First-principles data

According to r2SCAN, MnCu6Zn2 (space group C2/m) has a volume scaling exponent of the magnetic moment of 0.39 and an incompressibility K of 138 GPa.